Task: estimate the PBE result for platinum digermanide (space group #58) (remark: doubtful: it includes the strain energy of another functional's geometry).
Answer: energy of formation -0.33 eV/atom

Task: estimate the SevenNet-0 (machine-learned potential) result for Au3CuIn2 (space group #99).
Answer: energy of formation -0.11 eV/atom

Task: estimate the PBE result for MnP-type PdSi (space group Pnma) (remark: doubtful: it includes the strain energy of another functional's geometry).
Answer: energy of formation -0.51 eV/atom
In the lab, PdSi (Pnma) shows a formation enthalpy of -57.7 kJ/mol (298 K).

Q: What does PET-OMat-S (machine-learned potential) give for CoWP (space group #62)?
A: The energy of formation is -0.45 eV/atom.